crystal; symmetry; system; method; remark; IP [eV]
CsSnSb(11-20) slab; P63mc; 6.7 Å thick film; DFT (PBEsol); -; 3.02
ZrSn2PtSe8; C2; free-standing 2D crystal, number of layers: 2; r2SCAN+rVV10; -; 6.19
Zn6S5Se(10-10) slab; P31m; 17.2 Å thick film; DFT (PBEsol); -; 5.96
RbTlI2(10-10) slab; R-3m; 4.3 Å thick film; optB88-vdW; -; 5.24
Bi2Sb2S3Te3; Pm; sheet, 2 layers; HSEsol+SOC; doubtful; 5.32
TaGaOCl4; C2; free-standing 2D crystal, number of layers: 1; rVV10; -; 7.32
SrSn2Se3(10-10) slab; P-3m1; 7.4 Å thick film; DFT (PBEsol); -; 4.87
TlSe-type TlS(101) slab; -; 7.7 Å thick film; SCAN; -; 5.26